When AlGa3N3P (space group No. 160) (biaxial ε∥ = -1%, (0001) plane) is calculated with MACE-MPA-0 (machine-learned potential), the E(ε) − E(0) is 2.038 meV per atom and the average in-plane normal stress (+ tensile, − compressive) is -2.442 GPa.
We ran r²SCAN on chalcopyrite MgGeP2 (remark: without LO-TO splitting) and found that its highest optical phonon frequency at Γ is 389 cm^-1.